formula; space group; system; theory; remark; result
SiF2N(CH3)2 on the Si-terminated C49-TiSi2(021) surface (a < c < b); -; -; RPBE//rev-vdW-DF2; the same calculation in rev-vdW-DF2 missed its lab check; formation energy relative to CH4(g), NH3(g), SiH4(g), HF(g) and H2(g) -0.19 eV
reduced-density amorphous InGaZnO4 (ρ = 5.24 g cm⁻³); -; O atom (bonded to 1 In, 1 Ga and 1 Zn at 1.82 to 2.15 Å), quenched structure 7, no defects; r²SCAN; "such values missed their lab check; a learned potential made the glass"; "oxygen-17 quadrupolar coupling C_Q 5.24 MHz; quadrupolar asymmetry parameter ηQ 0.10"
wurtzite Al0.67Sc0.33N(0001) capacitor with short-circuited Pt(111) electrodes; -; 8 cation planes thick, ordered alloy with zigzag chains of the rarer cation, fcc Pt strained to fit the film, abrupt single-domain model, with 1/3 N removed for each outermost cation at its top interface, polarized away from the top interface, planes counted from the interface that the polarization points away from; r²SCAN+rVV10; not checked against measurements; "Fermi-level density of states of cation layer 1 0.028 per eV per cation; Fermi-level density of states of cation layer 2 0.0045 per eV per cation; Fermi-level density of states of cation layer 3 0.00053 per eV per cation; Fermi-level density of states of cation layer 4 0.00011 per eV per cation; Fermi-level density of states of cation layer 5 0.00034 per eV per cation; Fermi-level density of states of cation layer 6 0.00077 per eV per cation"
amorphous SiO2 surface bearing 4.1 OH per square nanometer; -; "etch step (*O)Si(OH)3 + H2O(g) → *OH + Si(OH)4(g) (H2O breaking the last Si-O back bond, with a neighbouring group of the surface as the proton's relay; once the site has reacted with 2 H2O), initial d(Si-O) = 1.61, 1.61, 1.63, 1.65 Å at the reacting Si, 1.63 Å bond broken, cell area 1.45 nm²"; HSE06-D3(BJ)//r²SCAN+rVV10 with a CCSD(T) cluster correction; "not checked against measurements; one patch of a glass that a learned potential made; one site of one small amorphous model; the surface is metastable, as it has a lower form"; "initial-state adsorption energy Ead (negative for binding) -0.65 eV; reaction energy ΔEr (free reactants → free products) 0.88 eV; energy of the adsorbed products relative to the separated reactants -0.17 eV; energy required to desorb the volatile reaction product 1.05 eV"
reaction NH* → H* + N* on N-terminated ε-TaN(10-11); -; -; rev-vdW-DF2; this method missed its lab check; activation energy from the adsorbed reactant 1.58 eV
HfCuSi; Pnma; r2SCAN-optimized geometry with lattice parameters b < a < c; r²SCAN + Boltzmann transport with a constant mean free path; this method missed its lab check; "ordinary RH (B ∥ a, B → 0, 295 K) 2.93 ×10⁻¹⁰ m³/C; ordinary RH (B ∥ b, B → 0, 295 K) 3.69 ×10⁻¹⁰ m³/C; low-field ordinary Hall coeff. (295 K, B ∥ c, n-type negative) 1.41 ×10⁻¹⁰ m³/C; orientationally averaged weak-field ordinary Hall coefficient at 295 K 2.68 ×10⁻¹⁰ m³/C"
ScAl7N8; Cm; Mg substituting for Al (MgAl), ordered-alloy cell, site 2a, N coordination number 4, mean interatomic distance to these N atoms 1.91 Å; DD-RSH-CAM; "a lower state may be missing; a charge may not be stable; the carriers may be the host's own; this method missed its lab check"; "(+/0) thermodynamic transition level above the valence band edge 0.08 eV; (+/0) thermodynamic transition level below the conduction band edge 5.93 eV"
bare Mo(110) slab; -; bis(ethylcyclopentadienyl)ruthenium adsorbed, 1.12 nm² supercell, gas pressure 10 Pa; transition-state theory on rev-vdW-DF2//r²SCAN+rVV10; "this method missed its lab check on desorption; the adsorbed molecule has a nearly broken bond"; log10 of the equilibrium fractional coverage of the molecular (non-dissociated) precursor state at 250 °C, ignoring its reactions 0.0
unpassivated AlN(10-10) surface; -; etch step PF3(g) → F (on 1 Al) + PF2 (on 1 Al and 1 N) (PF3 breaking its P-F bond), cell area 0.93 nm²; HSE06-D3(BJ)//r²SCAN+rVV10; not checked against measurements; "initial-state adsorption energy Ead (negative for binding) -0.98 eV; energy change on forming the product from the separated reactants -3.65 eV"
c-silicon; -; Mn interstitial (Mn_{i}), charge +1, spin 2, about C3v symmetry, nucleus: Mn with 10 Si at 2.40 to 2.78 Å, part of the defect and with the most spin; HSE; "transition-metal guests' couplings missed their lab check; the orbital term is left out, and may be large"; "A_iso(⁵⁵Mn) -107 MHz; A_aniso(⁵⁵Mn) (A∥ = A_iso + 2A_aniso) -15.0 MHz"
TiBr3 + Br⁺ + 2e⁻ channel in the electron ionization of gas-phase TiBr4; -; -; ωB97M-V//ωB97X-D3(BJ); "not checked against measurements; unsure, as CCSD(T) disagrees"; minimum energy thermochemically required for the reaction at 0 K 14.55 eV
LuCuAs2; P4/nmm; r2SCAN structure; r²SCAN + Boltzmann transport with a constant relaxation time; "this method missed its lab check on Hall coefficients for a constant mean free path; the mean Hall coefficient's sign depends on the scattering that is assumed; so anisotropic that a polycrystal's value can lie far from the mean"; "ordinary RH (B ∥ a, B → 0, 295 K) -11.4 ×10⁻¹⁰ m³/C; low-field ordinary Hall coeff. (295 K, B ∥ c, n-type negative) 0.310 ×10⁻¹⁰ m³/C; orientationally averaged weak-field ordinary Hall coefficient at 295 K -7.50 ×10⁻¹⁰ m³/C"
wurtzite gallium nitride; -; Fe substituting for Ga (FeGa), minimum-energy configuration at every charge state; r²SCAN; not checked against measurements; "minimum principal component of the elastic dipole tensor for q = 0 (positive = expansive) 0.9 eV; P2 (q = 0), elastic dipole tensor eigenvalue with P1 ≤ P2 ≤ P3 (positive for expansion) 1.2 eV; highest principal component of the elastic dipole tensor, P_max (charge state 0, positive for expansion of the host) 1.2 eV"
C2H2_ad → 2 CH_ad on Cu(111); -; -; r²SCAN+rVV10//rev-vdW-DF2; "the same calculation in rev-vdW-DF2 missed its lab check; the saddle has no imaginary mode on a rigid slab"; "activation energy from the adsorbed reactant 2.15 eV; Ea,app (from the gas-phase reactant) 0.24 eV"
monoclinic HfO2; P21/c; B migration by the interstitial mechanism, path: the lowest for long-range travel along one line, charge +3; r²SCAN; "a rival form or path lies close; not checked against measurements"; "lowest principal component of the activation elastic dipole tensor, transition state minus the orientation average of the ground state (positive if the crystal expands) -13.9 eV; middle eigenvalue of ΔP = P_saddle − ⟨P_ground state⟩, with ⟨ ⟩ the average over orientations (positive for lattice expansion) -5.8 eV; ΔP_max, largest principal elastic dipole of the transition state after subtracting the orientation-averaged ground-state dipole (positive for dilatation of the crystal) 5.2 eV"
one Ga interstitial in carbon-doped oxide (SiCOH) with a methyl-to-Si ratio of 1/3; -; EF = Eg/2 above the VBM; HSE06 on r²SCAN geometries; "not checked against measurements; the glass is a bond-switching model"; most stable charge state 1 e
1H-TaS2 monolayer, free-standing, with one top-side S point vacancy and one Li atom; -; -; rev-vdW-DF2; the same calculation in r2SCAN+rVV10 missed its lab check; "−ΔE_ads at the most stable site, relative to the free atom 3.30 eV; saddle-point energy for passing through, measured from the free-atom limit 0.43 eV; most favorable site energy measured from bulk lithium -1.74 eV; energy change on moving one Li atom from the bulk to the transition state for crossing the sheet 1.99 eV; lowest-energy-site energy with respect to an adatom on the pristine monolayer 0.28 eV; ΔETS for passing through the sheet (ref. adatom on pristine sheet) 4.02 eV"
marcasite-type ruthenium diphosphide; Pnnm; -; r²SCAN+rVV10//rev-vdW-DF2; not checked against measurements; heat of formation at 298 K from solid ruthenium and black phosphorus, with harmonic phonons -0.699 eV/atom
TiAlN2; I41/amd; migration of the Zn interstitial, atomically ordered alloy; optB86b-vdW on r²SCAN geometries; not checked against measurements; "barrier to long-range 3D migration 0.65 eV; E_sol of Zn at the highest saddle point (μ_Zn = E_bulk) 9.98 eV"
Si2CN4 (silicon carbodiimide nitride); Aea2; Sb substituting for Si (SbSi); r²SCAN; -; "dNN(Sb–N) at q = +1 1.95 Å; Sb displacement from the ideal lattice site, charge state +1 0.20 Å; dNN(Sb–N) at q = 0 2.02 Å; Sb displacement from the ideal lattice site, charge state 0 0.52 Å; dNN(Sb–N) at q = -1 2.09 Å; Sb displacement from the ideal lattice site, charge state -1 0.69 Å"
H3O⁺-assisted cleavage of the Sn–O bond by HF in water for the Sn(OH)3-OSn(OH)3 cluster model of SnO2; -; with 3 extra waters treated explicitly, 1 mol L⁻¹ preassembled etchant, metal first coordinates the incoming group; ωB97M-V/SMD//B3LYP-D4; "this method missed its lab check; the change with temperature is unreliable; the metal has fewer neighbors than in many solids, so may react far more easily than its film; the metal may hold too few waters; ωB97M-V's barriers on metals are below measured ones; forms with a further bridge, which can be much lower, were left out"; "maximum Gibbs energy rise from the reactants or any minimum to a later transition state at 80 °C 46.8 kJ/mol; log10 of the reaction rate per bond in 1/s from the Eyring equation at 80 °C with the preassociated etchant complex at 1 M 5.9"
amorphous In-Ga oxide (In:Ga = 1:1); -; Ga atom (bonded to 4 O at 1.82 to 1.92 Å), defect-free, quenched sample 3; r²SCAN; "such values missed their lab check; a learned potential made the glass"; "⁷¹Ga quadrupole coupling constant (C_Q) 23.8 MHz; quadrupolar asymmetry parameter ηQ 0.15"
fluorinated β-Ga2O3(010), with 11.6 F per nm²; -; ligand transfer F* + GaCl3 → Cl* + GaFCl2, which hands Cl to a top Ga atom (originally bonded to 3 F and 2 O), 1.37 nm² cell; r²SCAN+rVV10; "not checked against measurements; the surface is metastable, as it has a lower form"; "binding energy of the reactant on the surface before reaction (negative if bound) -2.00 eV; reaction energy before product desorption, relative to the separated reactants -1.54 eV"
gas-phase reaction Zn(C2H5)(acac) → Zn(C2H5)(CH3) + CH3C(O)CHCO; -; acac: acetylacetonate; rev-vdW-DF2//PBE0-D3(BJ); not checked against measurements; enthalpy change for the reaction at 298 K 204.6 kJ/mol